Formula	Space group	Case	Functional	Remark	Result	experiment
Ru2MgGe2	I4/mmm	(100) slab, film 6.3 angstroms in thickness	GGA-PBEsol	-	surface energy γ 1.86 J m-2	-
SrNa2O2	P-3m1	(11-20) slab, film 11.2 angstroms in thickness	WC	doubtful: it includes the strain energy of another functional's geometry	surface energy γ 0.85 J m-2	-
SnAlS2	R-3m	neutral interstitial C atom (C_i), supercell size: 28 atoms	r²SCAN	-	density of states within about 0.4 eV of the Fermi energy 0.127 states/eV per atom	-
PdCuSn2	P-3m1	-	GGA-PBEsol	without LO-TO splitting	highest phonon wavenumber at q = 0 (without LO–TO splitting) 223 cm^-1	-
C15 Fe2Zr	Fd-3m	-	r²SCAN	-	density of states within about 0.4 eV of the Fermi energy 0.586 states/eV per atom; spin polarization ratio near the Fermi energy 1.13 %; largest local magnetic moment (spin contribution) 2.430 μ_B	ordered moment 1.56 μB (MgCu2 type, for Fe)
GaCuPdIr	F-43m	(110) slab, film 4.2 angstroms in thickness	r2SCAN+SOC	-	density of states within about 0.2 eV of the Fermi energy 0.735 states/eV per atom	-
TaAsTe	Immm	(001) slab, film 12.9 angstroms in thickness	BLYP	-	calculated bandgap 0.00 eV	-
CoRh	P4/mmm	-	HISS	-	magnetization M 1.64 μ_B/atom	-